{"compound": "gas-phase reaction GeCl(NMe2)3 → Ge(NMe2)3 + Cl", "method": "CCSD(T)//PBE0-D3(BJ)", "bond dissociation enthalpy at 298 K [kJ/mol]": 411.6}
{"compound": "amorphous form of Ga2O3", "system": "O atom (of a hydroxyl; neighbours Ga at 1.86 Å (which has 4 O), Ga at 1.96 Å (5 O); H at 0.994 Å; 0.99 Å from the defect) at interstitial H (charge +1; as a hydroxyl; nearest metals Ga at 2.4 Å, Ga at 2.5 Å, Ga at 2.6 Å, Ga at 2.7 Å and Ga at 3.2 Å), 1 eV smearing, energy calibration from the experimental ZnO peak position", "method": "LAK with a full core hole on r2SCAN geometries", "remark": "such values missed their lab check; a learned potential made the glass", "onset of the O K-edge absorption (where the cross-section reaches 0.25 Mb) [eV]": 534.32, "centroid of the O K-edge absorption (over 528 to 548 eV) [eV]": 539.72, "peak energy of the O K-edge absorption (1st of 2 peaks) [eV]": 536.1, "peak energy of the O K-edge absorption (2nd of 2 peaks) [eV]": 539.1}
{"compound": "reaction Ni(CH2CHCH2)(Cp)* → Ni(CH2CHCH2)* + (Cp)* on Ni/Si-terminated NiSi(010) (axes b < a < c)", "method": "RPBE//rev-vdW-DF2", "remark": "the path may rise further; only an estimate, as no saddle converged", "activation barrier from the adsorbed reactant [eV]": 0.15, "energy of the transition state relative to the gas-phase reactant [eV]": -0.51}
{"compound": "amorphous indium-gallium oxide (3:1 In:Ga)", "system": "O atom (bonded to 4 In; 3.21 Å from the defect) at an O vacancy (charge 0; the missing O was bonded to 4 In; nearest metals In at 1.9 Å, In at 2.1 Å, In at 2.3 Å, In at 3.0 Å and Ga at 3.2 Å)", "method": "LAK on r2SCAN geometries", "remark": "such values missed their lab check; a learned potential made the glass; it may ionize in a larger cell", "quadrupole coupling C_Q of ¹⁷O [MHz]": 2.28}
{"compound": "thermal Ru ALD on Ru(0001) using Ru(C6H6)(TMM) followed by N2O", "system": "doses: 10 Pa for 2 s then 100 Pa for 10 s, with 5 s purges, tmm: trimethylenemethane", "method": "a mean-field microkinetic model on rev-vdW-DF2 (worse than guessing on published processes)", "remark": "this model missed its lab check; the model has no sink for the precursor's carbon, so any that stays limits growth; self-limited growth", "net Ru growth per cycle (300 °C) [atoms/nm²]": 3.8, "net Ru growth per cycle (400 °C) [atoms/nm²]": 4.1}
{"compound": "gas-phase reaction ZrCl4(PMe3) → ZrCl4 + PMe3", "method": "ωB97M-V//PBE0-D3(BJ)", "remark": "not checked against measurements", "bond dissociation enthalpy at 298 K [kJ/mol]": 97.3, "Gibbs energy of reaction at 298 K and 1 bar [kJ/mol]": 51, "Gibbs energy of reaction at 500 K and 1 bar [kJ/mol]": 16, "Gibbs energy of reaction at 700 K and 1 bar [kJ/mol]": -17}
{"compound": "the first transition state in the aqueous cleavage of the Si-N bond of Si(NHSiH3)2F-NHSiH3 (a cluster model of silicon nitride) by HCl", "system": "3 further explicit waters, etchant at 1 mol/L, its parts already together, associative path; at this point: Si-Cl forms", "method": "ωB97M-V/SMD//B3LYP-D4", "Si-N Wiberg bond order (bond to the leaving group)": 0.57, "intrinsic atomic orbital charge on the central Si [e]": 1.79, "intrinsic atomic orbital charge on the leaving N [e]": -0.96, "Si-Cl Wiberg bond order (forming bond)": 0.22}
{"compound": "isolated titanium adatom on an unsupported 2H-WS2 monolayer", "method": "r2SCAN+rVV10", "remark": "the same atoms are lower as another defect; such values missed their lab check", "transition level above valence band (+1/0) [eV]": 1.31, "transition level below conduction band (+1/0) [eV]": 0.66, "transition level relative to the vacuum level (+1/0) [eV]": -4.64, "transition level above valence band (0/-1) [eV]": 2.28, "transition level below conduction band (0/-1) [eV]": -0.31, "transition level relative to the vacuum level (0/-1) [eV]": -3.67}
{"compound": "amorphous In-Ga-Zn oxide (In:Ga:Zn = 1:1:4)", "system": "O atom (bonded to 4 Zn; 3.28 Å from the defect) at an O vacancy holding two H (charge +2; as one H on metal and a hydroxyl; the missing O was bonded to 1 Ga and 2 Zn; nearest metals Ga at 1.8 Å, Zn at 1.9 Å, Zn at 2.9 Å, Ga at 3.3 Å and Zn at 3.4 Å)", "method": "r2SCAN", "remark": "such values missed their lab check; a learned potential made the glass", "quadrupole coupling C_Q of ¹⁷O [MHz]": 1.42, "field-gradient asymmetry η": 0.66}
{"compound": "a-In–Ga–Zn–O with cation ratio In:Ga:Zn = 10:1:1", "system": "O vacancy (charge +1; the missing O was bonded to 3 In; nearest metals In at 2.0 Å, In at 2.2 Å, In at 2.3 Å, In at 3.1 Å and In at 3.6 Å)", "method": "LAK on r2SCAN geometries", "remark": "not checked against measurements; a learned potential made the glass; it may ionize in a larger cell; this form is never the stable one in HSE06", "standard deviation of the whole ESR pattern from In, Ga and H hyperfine splittings [mT]": 261.3, "standard deviation of the whole ESR pattern from In, Ga and H hyperfine splittings (without the nucleus that adds most) [mT]": 44.9, "participation ratio of the spin (as a share of a cell of about 180 atoms)": 0.061}
{"compound": "the gas-phase ion-pair formation e⁻ + Ni(CO)3(OH2) → Ni(CO)2(OH2)⁻ (as loosely held pieces) + CO⁺ + e⁻", "method": "PBE0-D3(BJ)//ωB97X-D3(BJ)", "remark": "not checked against measurements; the double hybrid and the other functionals disagree", "thermochemical threshold energy at 0 K [eV]": 14.50}
{"compound": "Ti", "space_group": "P63/mmc", "system": "randomly placed interstitial B atoms, 6.2 per 100 lattice sites, atoms at rest, averaged over directions", "method": "LDA + Kubo-Greenwood on PBEsol geometries", "remark": "not checked against measurements", "residual resistivity [μΩ cm]": 138, "residual resistivity per defect concentration [μΩ cm per % of sites]": 22}